[DFT (PBEsol)] HfSSe, 2D sheet: average two-dimensional elastic modulus E_2D = 75.69 N/m
[DFT (PBEsol)] bismuth(III) sulfide, 2D sheet: average two-dimensional elastic modulus E_2D = 69.46 N/m
[r2SCAN meta-GGA] As, sheet: average two-dimensional elastic modulus E_2D = 40.68 N/m
[Stillinger-Weber (force field)] tungsten ditelluride, 2D sheet: average two-dimensional elastic modulus E_2D = 83.63 N/m
[revPBE] tungsten dioxide, 2D sheet: average two-dimensional elastic modulus E_2D = 229.5 N/m
[r2SCAN meta-GGA] ordered InTe0.5Se0.5, 2D sheet: average two-dimensional elastic modulus E_2D = 48.41 N/m
[DFT (PBE)] calcium chloride, 2D sheet: average two-dimensional elastic modulus E_2D = 23.73 N/m
[DFT (PBE)] MoTe2, sheet: average two-dimensional elastic modulus E_2D = 78.28 N/m
[GFN1-xTB (tight binding)] zirconium diselenide, 2D sheet: average two-dimensional elastic modulus E_2D = 44.38 N/m
[DFT (PBEsol)] Bi2PbSe4, 2D sheet: average two-dimensional elastic modulus E_2D = 81.67 N/m
[DFT-LDA] manganese bromide, 2D sheet (remark: not the ground state): average two-dimensional elastic modulus E_2D = 33.82 N/m, largest local magnetic moment (spin contribution) = 4.308 μB
[rVV10] GeBi2SeTe3, 2D sheet: average two-dimensional elastic modulus E_2D = 66.00 N/m
[PBEsol+SOC] gallium selenide, 2D sheet: average two-dimensional elastic modulus E_2D = 71.73 N/m
[DFT (PBEsol)] HfSeTe, 2D sheet: average two-dimensional elastic modulus E_2D = 49.05 N/m
[DFT (PBEsol)] ZrS2, sheet: average two-dimensional elastic modulus E_2D = 75.50 N/m
[PET-OMAD-S (machine-learned potential)] TiSeTe, 2D sheet: average two-dimensional elastic modulus E_2D = 34.92 N/m